According to optB86b-vdW, a neutral Se monovacancy (V_{Se}) (site 2 of 2) in Bi₃AsSe₂ (space group C2/c) (supercell of 36 atoms) (remark: doubtful: the cells may differ in a second way, such as a distortion that only some of them made, so their differences needn't come from the stated change) has a density of states within about 0.4 eV of the Fermi level of 0.311 states/eV per atom.

According to HSE, a (10-10) film of Ba7Sr4Ca (about 12 Å thick (on the ordered crystal's own axes), with K for the outermost Ba) has a work function of 2.3 eV.

According to OFR2, a neutral Mg monovacancy (V_{Mg}) (next to 10 Mg and 2 Zn) in Mg₅Zn (space group R32) (supercell of 48 atoms, under zinc-rich conditions) (remark: doubtful: it includes the strain energy of another functional's geometry) has a defect formation energy of 0.9 eV.

According to LDA+U, an isolated sheet of PuBr₃ (space group Cmcm) (2-layer-thick film) has an ionization energy of 7.0 eV.

At the HSE level, the (110) surface of ZrCuGaSe3 (space group Cmcm) (10.8 Å film) shows an ionization energy of 5.5 eV.

At the GGA-PBEsol level, Se substituting for P in NpP (space group Fm-3m) (12.5% Se) shows a lattice constant a of 5.547 Å, a mean distance from the doped site to its 6 nearest neighbours of 2.817 Å and a change in volume per atom of 1.404 %.

According to HSE, a neutral H interstitial in InSeS (space group P21/c) (24-atom cell, from the pure elements) (remark: doubtful: it includes the strain energy of another functional's geometry) has a defect formation energy of 0.9 eV.

At the HISS level, the (100) surface of CaAg4Zn2 (space group I4/mmm) (10.4 Å film) shows a work function of 3.9 eV.

At the optPBE-vdW level, Y₂MnAsO₈ (space group I4̄m2) shows a largest spin moment on one atom of 1.531 μB.

According to HSE, CsK₁₁Ga₁₂H₁₂ (space group C2/m) (pair in the middle configuration) (remark: doubtful: it includes the strain energy of another functional's geometry) has an interaction energy of the pair (negative for attraction) of 0.157 eV.

According to BEEF-vdW, a neutral Ta antisite on the Mo site (Ta_{Mo}) in TaMoS₃Se (space group P3̄m1) (supercell of 36 atoms) has a density of states within about 0.4 eV of the Fermi level of 0.426 states/eV per atom.

At the GGA-PBEsol level, a (001) film of BaY3Ru (about 13 Å thick (on the ordered crystal's own axes), with La for the outermost Ba) shows a work function of 3.1 eV.